Simulation summary

[Ni(NH3)(OH)(H2O)4]+ in water, octahedral, spin multiplicity 3 by B3LYP-D4/C-PCM with 12 explicit outer waters → mean bond length from Ni to ammonia 2.084 Å, mean bond length from Ni to hydroxide 2.049 Å, mean bond length from Ni to water 2.150 Å, number of hydrogen bonds donated to the outer waters 8, number of hydrogen bonds accepted from the outer waters 6
dried amorphous SiO2, with strained, exposed Si and 1.4 free OH per nm², surface Si atom (bonded to 3 O, and to N of the adsorbate; 1.4 Å below the adsorbate-free surface's top heavy atom) beside reacted Ta(NMe2)5 (split into C8H24N4Ta (on O) and C2H6N (on Si)), coverage 0.69 per nm² by HSE06 ΔSCF on r2SCAN+rVV10 geometries (remark: its lab check passed, but had no case like this; one small patch, and a learned potential made the glass; the surface is metastable, as it has a lower form; other products may be lower) → core-level Si 2p3/2 binding energy (from the vacuum level of the adsorbate-free surface, calibrated to one measured line) 108.34 eV, core-level Si 2p3/2 binding-energy shift (relative to the substrate's own line) -0.52 eV
GaInZnO4 in R3m, no. 160, As at the In position, ordered structure, neutral defects, concentration 1 × 10²⁰ cm⁻³, directionally averaged by r2SCAN + T-matrix and Boltzmann transport (remark: this method missed its lab check; the real, disordered material conducts heat much less well) → lattice thermal conductivity at 300 K (free paths limited by boundaries to 20 nm) 5.02 W/(m K), lattice thermal conductivity at 300 K (free paths limited by boundaries to 100 nm) 8.48 W/(m K), lattice thermal conductivity at 300 K (free paths limited by boundaries to 1000 nm) 14.3 W/(m K)
elementary step CH2CNHCH2* + * → CH2CNHCH* + H* on Co(0001) by rev-vdW-DF2 (remark: not checked against measurements) → reaction energy (each species adsorbed separately) -0.10 eV
single Ru atom on free-standing ML 1H-WS2 with one empty S column by HSE06+rVV10 on r2SCAN+rVV10 geometries (remark: not checked against measurements; the saddle is unconfirmed) → barrier to pass through the sheet from where it lands 3.62 eV
Cu2O(100) slab with 5.6 bridge-bonded OH per nm² (native Cu oxide model), reaction HfCpCl3 → Hf(C5H5)Cl2* + Cl* (with one of the surface's OH pulled off it and onto the Hf, so that the unit has no bond to the surface; HfCpCl3 = trichloro(cyclopentadienyl)hafnium), surface cell area 1.43 nm², p = 10 Pa by transition-state theory on rev-vdW-DF2//r2SCAN+rVV10 (remark: this method missed its lab check on sticking probabilities; a product has no bond to the surface, and might desorb; an approximate top, which may be no true saddle; includes a rearrangement of the surface; the product can fall back, so it assumes a further step that takes 1 s; with estimated vibrations) → log10 of the net rate per site in s⁻¹, ignoring competing reactions (150 °C) -0.2, log10 of the net rate per site in s⁻¹, ignoring competing reactions (250 °C) -2.8, log10 of the net rate per site in s⁻¹, ignoring competing reactions (350 °C) -4.5, log10 of the net rate per site in s⁻¹, ignoring competing reactions (450 °C) -5.7
gas-phase dissociative ionization e⁻ + Se(OH)(OiPr) → Se(OiPr) + OH⁺ + 2 e⁻ by B2GP-PLYP-D3(BJ)//ωB97X-D3(BJ) (remark: not checked against measurements) → thermochemical threshold energy at 0 K 15.71 eV
the reaction CH3CH* → CH3* + CH* on Ru(10-11) by rev-vdW-DF2 → C-C distance in the transition state (breaking bond) 2.00 Å, magnitude of the transition state's imaginary frequency (rigid slab) 462 cm-1, net Bader charge on the adsorbate in the transition state -0.45 e, zero-point correction to the forward barrier -0.04 eV
an adlayer of NH3 on Co/Si-terminated CoSi2(110), 1.21 nm² cell by r2SCAN+rVV10//rev-vdW-DF2 (remark: not checked against measurements) → mean adsorption energy per adsorbate (negative if bound) (0.8 per nm²) -1.14 eV, mean adsorption energy per adsorbate (negative if bound) (3.3 per nm²) -0.95 eV, mean adsorption energy per adsorbate (negative if bound) (4.9 per nm²) -0.78 eV
amorphous In-Ga-Zn oxide (In:Ga:Zn = 2:1:1), Ga atom (bonded to 4 O; 3.68 Å from the defect) at an O vacancy (charge +2; the missing O was bonded to 2 In and 1 Ga; nearest metals In at 2.2 Å, Ga at 2.7 Å, Zn at 2.7 Å, In at 2.7 Å and Zn at 3.0 Å) by r²SCAN (remark: such values missed their lab check; a learned potential made the glass) → quadrupole coupling C_Q of ⁷¹Ga -20.3 MHz, field-gradient asymmetry η 0.41
amorphous In-Ga-Zn oxide (In:Ga:Zn = 4:1:1), O atom (bonded to 1 In and 2 Ga; 3.39 Å from the defect) at an O vacancy (charge 0; the missing O was bonded to 3 In and 1 Zn; nearest metals In at 1.9 Å, In at 2.0 Å, In at 2.4 Å, Zn at 2.7 Å and Ga at 3.6 Å) by LAK on r2SCAN geometries (remark: such values missed their lab check; a learned potential made the glass; it may ionize in a larger cell) → quadrupole coupling C_Q of ¹⁷O 4.16 MHz
single-atom Hf on a suspended graphene sheet with a 4O-substituted divacancy rim by RPBE on r2SCAN+rVV10 geometries (remark: the same calculation in r2SCAN+rVV10 missed its lab check; a lower state that displaces an atom of the sheet isn't counted) → binding energy (at its deepest site, against the free atom, positive if bound) 4.96 eV, energy relative to an adatom on the pristine sheet (at its deepest site) -4.08 eV
first intermediate in the aqueous cleavage of the Ge-O bond of GeH3-OH by HF, 3 further explicit waters, etchant at 1 mol/L, associative path; at this point: adduct by ωB97M-V/SMD//B3LYP-D4 → Ge-O Wiberg bond order (bond to the leaving group) 0.53, intrinsic atomic orbital charge on the central Ge 0.82 e, intrinsic atomic orbital charge on the leaving O -0.90 e, Ge-F Wiberg bond order (new bond) 0.26
gas-phase reaction AlH2(OH) → AlH(OH) + H by a collision-limit estimate on ωB97M-V//PBE0-D3(BJ) (remark: not checked against measurements) → log10 of an upper bound on the high-pressure rate constant in s⁻¹ (200 °C) -23.0, log10 of an upper bound on the high-pressure rate constant in s⁻¹ (300 °C) -16.1, log10 of an upper bound on the high-pressure rate constant in s⁻¹ (400 °C) -11.2
unsupported 6-cation-layer (101) slab cleaved from ferroelectric o-ZrO2 (Pca21), Ps along c, 1 × (F⁻ adsorbed on the + face, F replacing O on the − face) per cell of area 37 Å² by r2SCAN on r2SCAN+rVV10 geometries (remark: not checked against measurements) → surface energy (mean of both faces, relative to the crystal and free HF and H2O at 0 K) 0.99 J/m², energy relative to the bulk monoclinic (P21/c) phase and free HF and H2O at 0 K 433.4 meV per cation, energy of the crystal that it was cut from relative to the bulk monoclinic (P21/c) phase 50.0 meV per cation, energy change from the bare film (per pair of charges put on the faces, taking up HF and giving off H2O, negative if favorable) -3.804 eV, vacuum level at the polarization's positive face minus that at its negative face -0.77 eV
splitting of Rh(CH3)(PF3)2* into co-products Rh(PF3)2* and CH3* on the (111) face of rhodium by RPBE//rev-vdW-DF2 (remark: this method puts whole depositions too far uphill) → reaction energy (each species adsorbed separately) -0.09 eV